Simulation summary

| Formula | Theory | Remark | Migration energy of the Bi–vacancy pair on Cu sites along [1-10] [eV] | Migration energy of the Bi–vacancy pair on Cu sites along [33-2] [eV] |
|---|---|---|---|---|
| Bi migration along the fcc Cu Σ11 (113)[1-10] symmetric tilt GB | RPBE | the same calculation in r2SCAN missed its lab check | 1.09 | 1.25 |